aluminum antimonide (F-43m, no. 216), Sb primary knock-on atom (PKA), PKA bonded to 4 Al, 144-atom supercell, T = 0 K, recoil about 3° off [111] and 68° from the direction to a bonded neighbor, impact parameter 2.3 Å with the Al atom 4.6 Å ahead; r2SCAN molecular dynamics (remark: not checked against measurements); stored energy of the relaxed damage for a recoil energy of 13.1 eV 6.67 eV; stored energy of the relaxed damage for a recoil energy of 14.3 eV 3.97 eV
AlAs (F-43m), recoiling Al atom, bonded to 4 As, 144-atom cell at 0 K, kicked along [1 1 0.17], 28° from pointing at a bonded neighbour, on a line that passes 0.5 Å from the Al atom 4.0 Å ahead, one trajectory after a recoil of 17.2 eV; RPBE on r2SCAN geometries (remark: not checked against measurements); total formation energy of the relaxed residual defects 4.70 eV
BN, recoiling B atom, hexagonal BN structure, bonded to 3 N, 192-atom cell at 0 K, at r2SCAN+rVV10's lattice, kicked about 3° off [11-20], 33° from pointing at a bonded neighbour, on a line that passes 0.1 Å from the B atom 2.5 Å ahead, one trajectory after a recoil of 81 eV; RPBE on r2SCAN geometries (remark: not checked against measurements); total formation energy of the relaxed residual defects 10.66 eV
hafnia, O primary knock-on atom (PKA), m-phase (baddeleyite), a < b < c, β = 99°, 4 hafnium neighbours, supercell of 192 atoms at 0 K, launched ~3° off one bond's line, facing away from that neighbour, 43° from pointing at a bonded neighbour, angle to c 129°, closest approach of the path line 0.9 Å to the O atom 3.7 Å ahead, single 35.7 eV recoil event; PBEsol on r2SCAN geometries (remark: not checked against measurements); total formation energy of the relaxed residual defects 5.21 eV